At the LAK level, Au replacing Ag (Au_Ag) in AgSnBi (F-43m, No. 216) (with 12.5% gold) shows a density of electronic states g(E) within roughly 0.4 eV on either side of the Fermi level of 0.411 states/eV per atom.

At the DFT-HSE06 level, MnGaIn (Amm2, No. 38) shows a density of electronic states g(E) within roughly 0.4 eV on either side of the Fermi level of 0.358 states/eV per atom, a spin polarization P close to the Fermi level of -16.08 % and a largest local spin magnetic moment μ_spin of 4.111 μB.

At the DFT (LDA) level, As substituting for Pd in Pd (Fm-3m) (1 in 27) shows a density of electronic states g(E) within roughly 0.4 eV on either side of the Fermi level of 1.561 states/eV per atom.

At the HISS level, Pt2Pd9Ag (P4/mmm) shows a density of electronic states g(E) within roughly 0.4 eV on either side of the Fermi level of 0.878 states/eV per atom.